Calculations on a BrCsO₄(001) slab (I4₁/amd, tetragonal) (14.8-Å-thick slab) with GGA-PBEsol yield a γ_surf of 0.1 J/m2.

With rev-vdW-DF2, we obtain for a 2D sheet of GaIn₃Se₄ (Pm, monoclinic) (2-layer slab) an electron effective mass of 0.14 m_e.

Calculations on a Co₃IrNi(11-20) slab (R3m, rhombohedral) (7.7-Å-thick slab) with BEEF-vdW yield an electronic density of states near the Fermi level (within about 0.2 eV) of 1.244 states/eV per atom, an electron spin polarization in an energy window around EF of -46.38 % and a maximum spin magnetic moment on a single atom of 1.880 Bohr magnetons.

Calculations on the (110) surface of LaZnAl (C2/m) (7.9 Å film) with HSE yield an electronic density of states near the Fermi level (within about 0.2 eV) of 0.587 states/eV per atom.